First-principles data

the reaction Ru(EtCp)2* + O* → Ru(cyclo[C(CH2CH2)CHCHCHCH])(EtCp)* + OH* on Ru(10-11) was studied in harmonic transition-state theory on rev-vdW-DF2 (remark: this method missed its lab check on barriers), where its log10 of the forward reaction rate per site in s⁻¹ at unit coverages and 200 °C equals -3.0, its log10 of the forward reaction rate per site in s⁻¹ at unit coverages and 300 °C equals -0.4, its log10 of the forward reaction rate per site in s⁻¹ at unit coverages and 400 °C equals 1.4 and its log10 of the site-normalized backward rate constant in s⁻¹ at unit coverages, 300 °C equals -17.5.